DFT results

wurtz-kesterite copper zinc silicon sulfide, Ga_Si, substitution level 1/4 / r2SCAN+D3(BJ) (remark: doubtful: it includes the strain energy of another functional's geometry) / substitution energy E_sub: 0.29 eV
Cu2LaP2(100) (P4/nmm), 8.4 Å thick / r2SCAN+SOC (remark: doubtful: it includes the strain energy of another functional's geometry) / surface energy σ: 0.83 J/m2
MoNbS2Se2 (P-1), V_Nb^{0}, 24-atom simulation cell / rVV10 (remark: doubtful: it relaxed to a cell whose proportions differ from the given one's by over 8%) / electronic DOS in a window of about ±0.4 eV centered on the Fermi energy: 0.470 states/eV per atom
Li3PS2O2 (Fmm2) / DFT-HSE06 (remark: doubtful) / hole effective mass mh* harmonically averaged over directions: 1.156 m_e
Al3GdC3 (P6_3/mmc), C_Al^{0} (3-fold site), 42-atom simulation cell / DFT-PBEsol / average nearest-neighbor outward relaxation at the defect site: -0.450 Å / maximum host-atom displacement: 0.450 Å
Zr2BN(001) (Cmcm), 9.5 Å thick / DFT-HSE06 / calculated E_gap: 0.00 eV
Sc2Ba2O5 (Cm), F_O (4-fold site), substitution level 1/20 / HISS / net spin magnetization integrated over the cell: 1 Bohr magnetons / maximum local spin moment: 0.055 Bohr magnetons
TaTi3C4 (Pm-3m), neutral Ta vacancy, 32-atom cell, from the pure elements / DFT-r2SCAN / ΔEf: 8.17 eV
ZnCuPt2Sc4, (11-20) film, around 9 Å thick, {110} surface in the parent cubic setting, substitutional Au on the outermost Cu sites / MVS / work function φ: 3.75 eV
Bi3Se4 (R-3m), I_Se (6-fold site), substitution level 1/16 / rVV10 / electronic DOS in a window of about ±0.4 eV centered on the Fermi energy: 0.466 states/eV per atom
Zr2Be17 (R-3m), V_Zr^{0}, in the beryllium-rich limit, using a cell of 38 atoms / r2SCAN+SOC / ΔEf: 2.66 eV
AlIn2Se3 (P1), sheet, 1 layer / vdW-DF-C09 / VBM depth below vacuum: 5.86 eV
VGe2O6(001) (C2/c), 7.8 Å thick / DFT-HSE06 (remark: doubtful: the run may have ended in a false, metastable or unconverged electronic or spin state) / calculated E_gap: 0.00 eV
MnNaCs2H6(11-20) (P-3m1), 9.3 Å thick / DFT-HSE06 / CBM depth below vacuum: 1.54 eV
ZnIrBa2N (P4/mmm), Cu_Zn, doped with 25% copper / DFT-r2SCAN / electronic DOS in a window of about ±0.4 eV centered on the Fermi energy: 0.475 states/eV per atom
IrNiCuS4 (Imma), Al_Ir, substitution level 1/4 / HSEsol (remark: doubtful: the average over energy may be far from the value at the Fermi level itself, and can even change the other way) / electronic DOS in a window of about ±0.4 eV centered on the Fermi energy: 0.168 states/eV per atom